First-principles data

Q: What does DFT-r2SCAN give for AsBa3GeO5Sc2V2 (I4mm)?
A: The formation energy from the elements is -2.5 eV/atom.

Task: estimate the DFT-r2SCAN result for CNi2V4 (Fd-3m).
Answer: formation energy from the elements -0.4 eV/atom

Q: What does r2SCAN+rVV10 give for InTe3V (C2/c)?
A: The formation energy from the elements is -0.4 eV/atom.

Q: What does r2SCAN+rVV10 give for CNb2S4Sr3 (P2/c)?
A: The formation energy from the elements is -1.8 eV/atom.